| crystal | functional | minimum Rh(ads)-Rh(surf) bond distance [Å] | d(C_ads–Rh_surf), shortest [Å] | rhodium–carbon bond length in the adsorbate [Å] | maximum C-C bond length within the adsorbate [Å] |
|---|---|---|---|---|---|
| RhCp adsorbed on Rh(211) | rev-vdW-DF2 | 2.54 | 2.19 | 2.10 | 1.48 |